Computed values

1. LaSi/Si(001) interface, with N segregation: r²SCAN interface energy E_int 0.32 J m⁻²
2. ZrN/ZnO(0001) interface: r²SCAN interface energy E_int -2.63 J m⁻²
3. Ir₂Si/AlGaN₂(0001) interface: r²SCAN interface energy E_int 1.46 J m⁻²
4. WSi₂/Si(001) interface, with Mo segregation: r²SCAN interface energy E_int 1.46 J m⁻²
5. Hf₂Ga/Ge(110) interface: r²SCAN interface energy E_int 0.31 J m⁻²
6. RhGe/Ga₂AsSb(001) interface: r²SCAN interface energy E_int 0.68 J m⁻²
7. YCu₅/AlGaN₂(0001) interface: r²SCAN interface energy E_int 0.66 J m⁻²
8. Zr2Ga on AlGaN2(0001): r²SCAN interface energy E_int -0.82 J m⁻²
9. NbB/GaN(0001̄) interface: r²SCAN interface energy E_int 1.31 J m⁻²
10. CuAl/4H-SiC(0001̄) interface: r²SCAN interface energy E_int 1.97 J m⁻²
11. Ir on c-BN(110): r²SCAN interface energy E_int 4.38 J m⁻²
12. Al/AlAs(001) interface: r²SCAN interface energy E_int 0.97 J m⁻²
13. Tb/Cd₂SeTe(001) interface: r²SCAN interface energy E_int -2.81 J m⁻²
14. LuSi/Si(111) interface, with Y segregation: r²SCAN interface energy E_int 0.31 J m⁻²
15. Pt/AlGaN₂(0001) interface: r²SCAN interface energy E_int 0.25 J m⁻²
16. Zr₂Rh/Si(001) interface: r²SCAN interface energy E_int -0.65 J m⁻²
17. RhSb/SiGe(110) interface: r²SCAN interface energy E_int 0.19 J m⁻²
18. HfB₂/AlN(0001̄) interface: r²SCAN interface energy E_int 2.53 J m⁻²
19. Ni₂Si/diamond(001) interface: r²SCAN interface energy E_int 4.21 J m⁻²
20. IrTe₂/Si(111) interface: r²SCAN interface energy E_int 0.12 J m⁻²
21. Mo3Si on CdS(0001): r²SCAN interface energy E_int 1.14 J m⁻²
22. Zr₃Cu₄Si₂/c-BN(110) interface: r²SCAN interface energy E_int 3.57 J m⁻²
23. PdSn/Ge(110) interface: r²SCAN interface energy E_int 0.68 J m⁻²
24. PdIn/diamond(001) interface: r²SCAN interface energy E_int 4.59 J m⁻²
25. ReSi on Si(111), with segregated N: r²SCAN interface energy E_int 0.42 J m⁻²
26. Ni2In3 on GaN(10-10): r²SCAN interface energy E_int 1.73 J m⁻²
27. Ni₂B/ZnO(0001̄) interface: r²SCAN interface energy E_int 1.78 J m⁻²
28. Au3Zn on 6H-SiC(0001): r²SCAN interface energy E_int 1.62 J m⁻²
29. Pt₃Ga/AlAs(110) interface: r²SCAN interface energy E_int 0.23 J m⁻²
30. LaS on 6H-SiC(0001): r²SCAN interface energy E_int 2.14 J m⁻²
31. Ti₃Pd₅/CdZnTe₂(110) interface: r²SCAN interface energy E_int 0.43 J m⁻²
32. CoGa₃/GaSb(001) interface: r²SCAN interface energy E_int 0.80 J m⁻²